DFT results

Compound, Symmetry, Functional, Result
Mn3WP6O24, R3, r2SCAN+U, magnitude of the spin contribution to the manganese magnetic moment in the presence of SOC 2.57 μB; total spin mag. moment incl. SO coupling 3.00 μB per formula unit
ordered Ga0.5Al1.5O3, R-3, r2SCAN, electric field gradient Vzz at Ga 2.50 ×10²¹ V/m²; EFG asymmetry (Ga) 0.00; Ga quadrupolar coupling magnitude 10.3 MHz; position of the highest-frequency peak in the gallium NQR spectrum 5.16 MHz
CuSbOSe, Pmc21, r2SCAN shifted to the HSE06 gap, n∞ 3.04; high-frequency dielectric constant ε∞ 9.24; RI at 589 nm 3.52; static electronic birefringence 0.249; birefringence (λ = 589 nm) 0.710; direct optical absorption onset E_onset at 1 μm⁻¹ 1.57 eV
C12H10O2S2, P21/c, HSE06, "calculated smallest direct band-gap energy Eg,dir 3.87 eV; calculated electronic band gap Eg with SOC included 3.80 eV"
MgZn4Ga2, P-1, r2SCAN, CIE 1976 lightness 91; CIE a* -1; b* (CIELAB color) 0.00; metric chroma C*ab 1
Pt5Rh, Cmmm, r2SCAN, mean-field estimate of the ordering temperature 588 K; ΘCW 481 K; total magnon bandwidth W_mag 908 meV
NiMn2Ti3P6O24, R3, r2SCAN+U, energy above the convex hull 12 meV per atom; calculated density 3.30 g/cm³
Co2La8S, C2/m, r2SCAN, electric field gradient Vzz at Co -3.87 ×10²¹ V/m²; EFG asymmetry (Co) 0.61; Co quadrupolar coupling magnitude 39.3 MHz; position of the highest-frequency peak in the cobalt NQR spectrum 8.08 MHz; electric field gradient Vzz at S 1.22 ×10²¹ V/m²; EFG asymmetry (S) 0.38
CrMo2B2, Immm, r2SCAN, mean atomic volume 10.5 Å³/atom
Zn3Sr4Sb8, I-42m, r2SCAN+rVV10, σ_abs/V for a small spherical nanoparticle in water at λ = 400–700 nm 18 μm²/μm³; σ_abs/V for a small spherical nanoparticle in water at λ = 700–1350 nm 5.7 μm²/μm³
YbNi4P2, P42/mnm, r2SCAN, density of states at the Fermi level with spin-orbit coupling 1.04 per eV per atom
InLiCsBr3, P21/m, r2SCAN+rVV10, electron mass 3° off the a-axis 0.75 m₀; electron effective mass me* along the b direction 0.99 m₀; effective mass of electrons at an angle of 3° to the normal of the ab plane 2.4 m₀